Simulation summary

Crystal  Symmetry  Case  Method  Result
Cu4RuNb  F-43m, #216  Pd substitutional on Ru, 25% Pd doping  DFT-PBEsol  density of states within about 0.4 eV of the Fermi level 0.515 states/eV per atom
LaRuIrP2  I-4m2  -  DFT-HSE06  volume 18 Å³ per atom